| crystal | symmetry | functional | maximum ρλ over the transport axes [×10⁻¹⁶ Ω m²] |
|---|---|---|---|
| AlGaCu4Zr2 | P-3m1, #164 | r2SCAN | 18.4 |
| Pd2NiZr | P4/mmm, #123 | r2SCAN | 44.8 |